Simulation summary

| formula | space group | theory | formation energy [eV per atom] |
|---|---|---|---|
| In2GaAlO6 | P-6m2 | PBEsol | -2.1 |